When the K interstitial (Kᵢ) in ordered inverse spinel dizinc stannate (space group No. 91) is calculated with DD-RSH-CAM, the nearest-neighbor K-O distance (charge state +1) is 2.23 Å.
When K replacing In (KIn) in rhombohedral IGZO (ZnInGaO₄) (space group No. 160) is calculated with DD-RSH-CAM, the nearest-neighbor K-O distance (charge state 0) is 2.38 Å, the K displacement from the ideal lattice site, charge state 0 is 0.25 Å, the nearest-neighbor K-O distance (charge state -1) is 2.47 Å, the K displacement from the ideal lattice site, charge state -1 is 0.17 Å, the nearest-neighbor K-O distance (charge state -2) is 2.48 Å and the K displacement from the ideal lattice site, charge state -2 is 0.06 Å.
When the K interstitial (Kᵢ) in beta-gallium sesquioxide (space group No. 12) is calculated with HSE06 hybrid DFT, the nearest-neighbor K-O distance (charge state +1) is 2.17 Å.
When K replacing Bi (KBi) in Aurivillius-phase strontium bismuth tantalum oxide (space group No. 36) is calculated with r2SCAN meta-GGA (remark: this charge state isn't settled), the nearest-neighbor K-O distance (charge state +3) is 2.58 Å, the K displacement from the ideal lattice site, charge state +3 is 0.97 Å, the nearest-neighbor K-O distance (charge state +2) is 2.68 Å, the K displacement from the ideal lattice site, charge state +2 is 0.99 Å, the nearest-neighbor K-O distance (charge state +1) is 2.61 Å and the K displacement from the ideal lattice site, charge state +1 is 0.82 Å.
When K replacing Si (KSi) in orthorhombic disilicon dinitride oxide (Si₂ON₂) (space group No. 36) is calculated with r2SCAN meta-GGA, the nearest-neighbor K-O distance (charge state +2) is 2.40 Å, the K displacement from the ideal lattice site, charge state +2 is 2.55 Å, the nearest-neighbor K-O distance (charge state +1) is 2.38 Å, the K displacement from the ideal lattice site, charge state +1 is 2.29 Å, the nearest-neighbor K-O distance (charge state -1) is 2.32 Å and the K displacement from the ideal lattice site, charge state -1 is 2.39 Å.
When the K interstitial (Kᵢ) in rhombohedral barium metatitanate is calculated with DD-RSH-CAM (remark: this charge state isn't settled), the nearest-neighbor K-O distance (charge state +1) is 2.21 Å and the nearest-neighbor K-O distance (charge state 0) is 2.23 Å.
We ran DD-RSH-CAM on the K interstitial (Kᵢ) in m-hafnium(IV) oxide and found that its nearest-neighbor K-O distance (charge state +1) is 2.21 Å and its nearest-neighbor K-O distance (charge state 0) is 2.24 Å.
When the K interstitial (Kᵢ) in cubic yttrium sesquioxide (space group No. 206) is calculated with DD-RSH-CAM (remark: this charge state isn't settled), the nearest-neighbor K-O distance (charge state -1) is 2.44 Å.
We ran DD-RSH-CAM on K replacing Cu (KCu) in cubic red copper oxide (Cu₂O) (space group No. 224) and found that its nearest-neighbor K-O distance (charge state 0) is 2.37 Å and its K displacement from the ideal lattice site, charge state 0 is 0.06 Å.
We ran r2SCAN meta-GGA on the K interstitial (Kᵢ) in zircon-type ZrSiO₄ and found that its nearest-neighbor K-O distance (charge state +1) is 2.23 Å and its nearest-neighbor K-O distance (charge state 0) is 2.26 Å.
When the K interstitial (Kᵢ) in B-ditantalum pentoxide (space group No. 15) is calculated with DD-RSH-CAM (remark: this charge state isn't settled), the nearest-neighbor K-O distance (charge state +1) is 2.23 Å, the nearest-neighbor K-O distance (charge state 0) is 2.23 Å and the nearest-neighbor K-O distance (charge state -1) is 2.24 Å.